{"formula": "HfNi15Zn4", "sg": "P4/mmm", "xc": "r²SCAN", "states at the Fermi level [per eV per atom]": 0.61}
{"formula": "Fe3GaC", "sg": "R-3m", "xc": "r²SCAN", "colour CIELAB (L*)": 71, "colour CIELAB (a*)": 0.00, "colour CIELAB (b*)": 0.00, "colour CIELAB (C*)": 0.00}